First-principles data

transition-state theory on rev-vdW-DF2//r2SCAN+rVV10 gives the etch step (*Si)GeH2F + HF(g) + H2O(g) → *SiH + GeH2F2(g) + H2O(g) (HF breaking the last Ge-Si back bond, with H2O as the proton's relay) on H-terminated Si(111) (one H per surface Si atom) (supercell cross-section 1.15 nm²) (remark: r2SCAN+rVV10 missed its lab check on barriers) a decadic logarithm of the barrier-crossing rate constant in s⁻¹ from the adsorbed state at 25 °C of -18.6, a decadic logarithm of the barrier-crossing rate constant in s⁻¹ from the adsorbed state at 250 °C of -6.2 and a decadic logarithm of the barrier-crossing rate constant in s⁻¹ from the adsorbed state at 600 °C of 0.4.